DFT results

hexagonal MgHf4InN2 (P-6m2) by r2SCAN meta-GGA -> interband contribution to ε_2 at 3 eV 11, interband contribution to ε_2 at 5 eV 6.4
SrIn2Cl4 (C2/m) by r²SCAN+rVV10 shifted to the HSE06 gap -> index of refraction at 589 nm for light polarized 11° from the c-axis 1.97, n (E ∥ b, λ = 589 nm) 2.00, RI at 589 nm (vibration direction 16° from a) 2.11
cubic ordered Mg0.25Zn0.75S (P-43m) by r2SCAN meta-GGA -> average Bader volume of Mg 6.2 Å³, average Bader volume of Zn 13.3 Å³, average Bader volume of S 29.1 Å³
monoclinic Ag7Au3 (C2/m) by r2SCAN meta-GGA -> heat of formation -0.06 eV atom⁻¹
Ti8PtAu3 (P4/mmm) by r2SCAN meta-GGA -> Ti 3d PDOS at E_F (states/eV/Ti atom) 0.43, Pt 5d PDOS at E_F (states/eV/Pt atom) 0.26, Au 5d PDOS at E_F (states/eV/Au atom) 0.081
cubic NbMn4Al (F-43m) by r2SCAN meta-GGA -> d_NN(Mn–Mn) 2.40 Å, d_NN(Mn–Al) 2.84 Å, d_NN(Nb–Mn) 2.85 Å
GaPuF6 (Fm-3m) by r²SCAN+U -> Pu-projected spin moment magnitude from a calculation with spin-orbit coupling 4.24 Bohr magnetons, net spin magnetic moment including spin–orbit interaction 4.85 μB per formula unit
orthorhombic KNa2AlP2 (Ibam) by r²SCAN+rVV10 -> electric field gradient V_zz at K -4.75 ×10²¹ V/m², asymmetry parameter η of the K EFG tensor 0.24, unsigned quadrupole coupling constant (QCC) of K 6.92 MHz, highest-frequency K NQR line 3.49 MHz, electric field gradient V_zz at Na -2.00 ×10²¹ V/m², asymmetry parameter η of the Na EFG tensor 0.33
tetragonal ordered In2.5Ga0.5Sn2 (P4/mmm) by r2SCAN meta-GGA -> theoretical density 7.10 g cm⁻³
trigonal ordered Hg0.2Cd0.8Se (P3m1) by r²SCAN+rVV10 -> d_NN(Cd–Se) 2.64 Å, d_NN(Hg–Se) 2.66 Å
cubic MgTiNiPt (F-43m) by r2SCAN meta-GGA -> Ni-projected spin moment magnitude from a calculation with spin-orbit coupling 0.64 Bohr magnetons
hexagonal ZrAgSn (P6_3mc) by r2SCAN meta-GGA -> electric field gradient V_zz at Sn 4.54 ×10²¹ V/m², asymmetry parameter η of the Sn EFG tensor 0.00
hexagonal Zr3Ni4Si2 (P-62m) by r2SCAN meta-GGA -> Zr 4d PDOS at E_F (states/eV/Zr atom) 0.87, Ni 3d PDOS at E_F (states/eV/Ni atom) 0.95, Si 3p PDOS at E_F (states/eV/Si atom) 0.41
Zr12TiIn3 (P4/mmm) by r2SCAN meta-GGA -> shear modulus 49.4 GPa, Young's modulus 127 GPa, Poisson ratio 0.29, theoretical density 6.94 g cm⁻³, bulk modulus (K) 98.6 GPa, universal anisotropy index (5G_V/G_R + K_V/K_R − 6) 0.92
trigonal thallium pyrovanadate (Tl4V2O7) (P-3m1) by r2SCAN meta-GGA -> valence-band hole effective mass within the ab plane 0.56 mₑ, c-axis hole mass m_h,c 1.3 mₑ
hexagonal Hf2VAl3 (P6_3/mmc) by r2SCAN meta-GGA -> resistivity–mean free path product along the worst axis 78.1 ×10⁻¹⁶ Ω m², degree of spin polarization of the current 29 %